Calculated properties

MnCuS₂ (Pna2₁) | the study of a magnetic slab (r²SCAN) | calculated gap in the insulating spin channel at the face 1.93 eV